Simulation summary

| Formula | Symmetry | Method | Result |
|---|---|---|---|
| BaEuAl8 intermetallic | Cmmm, #65 | PET-OMat-S (machine-learned potential) | B0 54 GPa |
| cadmium magnesium chloride (CdMgCl4) | C2/m, #12 | PBE+D3(BJ) | formation energy per atom -1.60 eV per atom |